Formula & Space group & Case & Theory & Result & lab value \\
\hline
Sn$_{2}$CuAuNi$_{4}$ & #38 & - & r²SCAN & unit-cell parameter a 4.318 Å; lattice constant b 5.661 Å; c lattice constant 9.017 Å; calculated density 11.04 g/cm^3; mean NN distance 2.576 Å & - \\
In$_{2}$ZnLaMg & #107 & - & r²SCAN & unit-cell parameter a 4.531 Å; c lattice constant 11.86 Å; calculated density 6.250 g/cm^3; mean NN distance 2.813 Å & - \\
Mg$_{2}$K$_{2}$Si$_{2}$O$_{7}$ & #162 & - & HSE06 & unit-cell parameter a 5.091 Å; c lattice constant 6.588 Å; calculated density 3.312 g/cm^3; mean NN distance 1.881 Å; minimum first-shell distance around K 2.741 Å; maximum first-shell K–neighbour separation r$_{max}$ 3.393 Å & - \\
A15 Nb3Sn & Pm-3n & +2% uniaxial strain along [111] & r²SCAN & unit-cell parameter a 5.311 Å; calculated density 8.818 g/cm^3; mean NN distance 2.734 Å; minimum first-shell distance around Nb 2.657 Å; maximum first-shell Nb–neighbour separation r$_{max}$ 3.327 Å; mean lateral strain ε$_{lat}$ -0.830 % & unstrained Nb3Sn (A15, Pm-3n): a = 5.293 Å (298 K, cubic, stoichiometric); unstrained Nb3Sn (Cr3Si type, Pm-3n): density 8.92 g/cm³ (from X-ray cell, X-ray density) \\